## C₄H₁₁NO₃S (space group P2₁/c, #14)
r2SCAN+rVV10 shifted to the HSE06 gap results
principal refractive index at 589 nm (29° from a): 1.58
refractive index nb at 589 nm: 1.59
principal refractive index at 589 nm (axis inclined 30° to c): 1.59

## Au1 Mg5 Pd4 (space group P4/mmm, #123)
r2SCAN results
volume: 16.1 Å^3/atom

## Ag5 Pd2 Pt1 (space group Pbam, #55)
r2SCAN results
reflectivity for light of wavelength 450 nm: 50 %
reflectivity for light of wavelength 550 nm: 55 %
reflectivity for light of wavelength 633 nm: 60 %
reflectivity for light of wavelength 650 nm: 61 %

## N4 U1 Y3 (space group I4/mmm, #139)
r2SCAN results
U–N nearest-neighbor distance: 2.31 Å
Y–N nearest-neighbor distance: 2.43 Å

## Ba1 Fe1 Pr2 S5 (space group I4/mcm, #140)
r2SCAN results
remark: 4f levels left out; 4f moments left out
∂Eg/∂p: 3.6 meV/GPa
calculated dE_g/d ln V: -0.24 eV
calculated direct band gap deformation potential ∂Eg,dir/∂ln V: -0.26 eV
volume scaling exponent of the magnetic moment: 0.01
bulk modulus (K): 65.3 GPa

## Y3IrPd2In3 (space group P-62m)
r2SCAN results
volume: 21.7 Å^3/atom

## Ba1 Cu2 Ga1 Se4 (space group I4̄2m, #121)
r2SCAN results
number of electrons in occupied 4p states per Ga atom: 1.8
number of electrons in occupied 4p states per Se atom: 4.8
centroid of the occupied Se 4p PDOS (EF = 0): -2.76 eV

## Fe1 Ga1 H6 Na1 (space group P312, #149)
r2SCAN shifted to the HSE06 gap results
long-wavelength index of refraction: 1.99
electronic dielectric constant: 3.95
n at 589 nm: 2.05
birefringence Δn at long wavelengths: 0.269
birefringence at 589 nm: 0.311
V-number: 22